Simulation summary

DFT (r2SCAN) gives NiPtSi$_2$ (P2$_1$/m) an interband part of Im ε(ω) at a photon energy of 0.5 eV of 26, an interband part of Im ε(ω) at a photon energy of 0.75 eV of 26, an interband part of Im ε(ω) at a photon energy of 1 eV of 16, an interband part of Im ε(ω) at a photon energy of 1.25 eV of 13, an interband part of Im ε(ω) at a photon energy of 1.5 eV of 14 and an interband part of Im ε(ω) at a photon energy of 2 eV of 15. DFT (r2SCAN) gives SrAuAl$_2$ (Cmcm) an interband part of Im ε(ω) at a photon energy of 3 eV of 12 and an interband part of Im ε(ω) at a photon energy of 5 eV of 4.6. DFT (r2SCAN) predicts that TaNb$_4$Mn$_5$ (P4/mmm) has an interband part of Im ε(ω) at a photon energy of 0.5 eV of 4.5, an interband part of Im ε(ω) at a photon energy of 0.75 eV of 2.9, an interband part of Im ε(ω) at a photon energy of 1 eV of 13, an interband part of Im ε(ω) at a photon energy of 1.25 eV of 25, an interband part of Im ε(ω) at a photon energy of 1.5 eV of 35 and an interband part of Im ε(ω) at a photon energy of 2 eV of 46. DFT (r2SCAN) gives VMnNiPt (Pmmm) an interband part of Im ε(ω) at a photon energy of 0.5 eV of 24, an interband part of Im ε(ω) at a photon energy of 0.75 eV of 19, an interband part of Im ε(ω) at a photon energy of 1 eV of 22, an interband part of Im ε(ω) at a photon energy of 1.25 eV of 29, an interband part of Im ε(ω) at a photon energy of 1.5 eV of 33 and an interband part of Im ε(ω) at a photon energy of 2 eV of 52. DFT (r2SCAN) gives Zr$_2$PtAl$_3$ (R$\bar{3}$m) an interband part of Im ε(ω) at a photon energy of 0.5 eV of 92, an interband part of Im ε(ω) at a photon energy of 0.75 eV of 52, an interband part of Im ε(ω) at a photon energy of 1 eV of 36, an interband part of Im ε(ω) at a photon energy of 1.25 eV of 28, an interband part of Im ε(ω) at a photon energy of 1.5 eV of 28 and an interband part of Im ε(ω) at a photon energy of 2 eV of 19. DFT (r2SCAN) gives AmOBr (americium(III) oxybromide) (P4/nmm) an interband part of Im ε(ω) at a photon energy of 3 eV of 0.52 and an interband part of Im ε(ω) at a photon energy of 5 eV of 1.8. DFT (r2SCAN) gives Mg8AgIn2 (P4/mmm) an interband part of Im ε(ω) at a photon energy of 0.5 eV of 91, an interband part of Im ε(ω) at a photon energy of 0.75 eV of 68, an interband part of Im ε(ω) at a photon energy of 1 eV of 57, an interband part of Im ε(ω) at a photon energy of 1.25 eV of 48, an interband part of Im ε(ω) at a photon energy of 1.5 eV of 40 and an interband part of Im ε(ω) at a photon energy of 2 eV of 17. DFT (r2SCAN) gives SrNb$_4$O$_6$ (P4/mmm) an interband part of Im ε(ω) at a photon energy of 0.5 eV of 13, an interband part of Im ε(ω) at a photon energy of 0.75 eV of 19, an interband part of Im ε(ω) at a photon energy of 1 eV of 17, an interband part of Im ε(ω) at a photon energy of 1.25 eV of 19, an interband part of Im ε(ω) at a photon energy of 1.5 eV of 13 and an interband part of Im ε(ω) at a photon energy of 2 eV of 13. DFT (r2SCAN) predicts that YZn$_4$Ga$_2$ (Cmmm) has an interband part of Im ε(ω) at a photon energy of 3 eV of 20 and an interband part of Im ε(ω) at a photon energy of 5 eV of 5.3. DFT (r2SCAN) gives Mg$_2$Rh$_2$P (P4/mbm) an interband part of Im ε(ω) at a photon energy of 0.5 eV of 36, an interband part of Im ε(ω) at a photon energy of 0.75 eV of 25, an interband part of Im ε(ω) at a photon energy of 1 eV of 20, an interband part of Im ε(ω) at a photon energy of 1.25 eV of 14, an interband part of Im ε(ω) at a photon energy of 1.5 eV of 9.8 and an interband part of Im ε(ω) at a photon energy of 2 eV of 16. DFT (r2SCAN) gives ScIr3Ge7 (R-3c) an interband part of Im ε(ω) at a photon energy of 0.5 eV of 8.4, an interband part of Im ε(ω) at a photon energy of 0.75 eV of 19, an interband part of Im ε(ω) at a photon energy of 1 eV of 18, an interband part of Im ε(ω) at a photon energy of 1.25 eV of 20, an interband part of Im ε(ω) at a photon energy of 1.5 eV of 25 and an interband part of Im ε(ω) at a photon energy of 2 eV of 25. DFT (r2SCAN) predicts that Cu5AlGe (P4/mmm) has an interband part of Im ε(ω) at a photon energy of 3 eV of 7.7 and an interband part of Im ε(ω) at a photon energy of 5 eV of 7.0. DFT (r2SCAN) gives Ag$_2$Al$_{13}$ (P$\bar{1}$) an interband part of Im ε(ω) at a photon energy of 3 eV of 9.6 and an interband part of Im ε(ω) at a photon energy of 5 eV of 1.9. DFT (r2SCAN) gives MnFeCoAl (F$\bar{4}$3m) an interband part of Im ε(ω) at a photon energy of 0.5 eV of 30, an interband part of Im ε(ω) at a photon energy of 0.75 eV of 7.2, an interband part of Im ε(ω) at a photon energy of 1 eV of 17, an interband part of Im ε(ω) at a photon energy of 1.25 eV of 25, an interband part of Im ε(ω) at a photon energy of 1.5 eV of 30 and an interband part of Im ε(ω) at a photon energy of 2 eV of 26. DFT (r2SCAN) predicts that Rh2InSi (P4/mmm) has an interband part of Im ε(ω) at a photon energy of 3 eV of 12 and an interband part of Im ε(ω) at a photon energy of 5 eV of 7.9. DFT (r2SCAN) predicts that Ba8Au3In2 (Cmmm) has an interband part of Im ε(ω) at a photon energy of 3 eV of 5.0 and an interband part of Im ε(ω) at a photon energy of 5 eV of 4.4. DFT (r2SCAN) gives Zn$_8$Al (I4/mmm) an interband part of Im ε(ω) at a photon energy of 0.5 eV of 170, an interband part of Im ε(ω) at a photon energy of 0.75 eV of 46, an interband part of Im ε(ω) at a photon energy of 1 eV of 18, an interband part of Im ε(ω) at a photon energy of 1.25 eV of 8.9, an interband part of Im ε(ω) at a photon energy of 1.5 eV of 5.2 and an interband part of Im ε(ω) at a photon energy of 2 eV of 2.8. DFT (r2SCAN) gives HfPdAu (Cmmm) an interband part of Im ε(ω) at a photon energy of 3 eV of 17 and an interband part of Im ε(ω) at a photon energy of 5 eV of 14. DFT (r2SCAN) predicts that MgPd$_2$Ga$_4$ (P4$_2$/mnm) has an interband part of Im ε(ω) at a photon energy of 3 eV of 13 and an interband part of Im ε(ω) at a photon energy of 5 eV of 5.7. DFT (r2SCAN) predicts that CaCrNiP$_2$ (I$\bar{4}$m2) has an interband part of Im ε(ω) at a photon energy of 0.5 eV of 27, an interband part of Im ε(ω) at a photon energy of 0.75 eV of 24, an interband part of Im ε(ω) at a photon energy of 1 eV of 19, an interband part of Im ε(ω) at a photon energy of 1.25 eV of 16, an interband part of Im ε(ω) at a photon energy of 1.5 eV of 14 and an interband part of Im ε(ω) at a photon energy of 2 eV of 14. DFT (r2SCAN) gives In4SnBi (Pmmn) an interband part of Im ε(ω) at a photon energy of 0.5 eV of 171, an interband part of Im ε(ω) at a photon energy of 0.75 eV of 115, an interband part of Im ε(ω) at a photon energy of 1 eV of 89, an interband part of Im ε(ω) at a photon energy of 1.25 eV of 59, an interband part of Im ε(ω) at a photon energy of 1.5 eV of 44 and an interband part of Im ε(ω) at a photon energy of 2 eV of 21. DFT (r2SCAN) gives ZrAl$_2$Si (I4/mmm) an interband part of Im ε(ω) at a photon energy of 0.5 eV of 6.2, an interband part of Im ε(ω) at a photon energy of 0.75 eV of 11, an interband part of Im ε(ω) at a photon energy of 1 eV of 53, an interband part of Im ε(ω) at a photon energy of 1.25 eV of 30, an interband part of Im ε(ω) at a photon energy of 1.5 eV of 21 and an interband part of Im ε(ω) at a photon energy of 2 eV of 26. DFT (r2SCAN) gives MgZr3 (I4/mmm) an interband part of Im ε(ω) at a photon energy of 0.5 eV of 86, an interband part of Im ε(ω) at a photon energy of 0.75 eV of 67, an interband part of Im ε(ω) at a photon energy of 1 eV of 56, an interband part of Im ε(ω) at a photon energy of 1.25 eV of 44, an interband part of Im ε(ω) at a photon energy of 1.5 eV of 32 and an interband part of Im ε(ω) at a photon energy of 2 eV of 21. DFT (r2SCAN) predicts that SrAg$_2$GaSn (I4mm) has an interband part of Im ε(ω) at a photon energy of 3 eV of 10 and an interband part of Im ε(ω) at a photon energy of 5 eV of 5.7.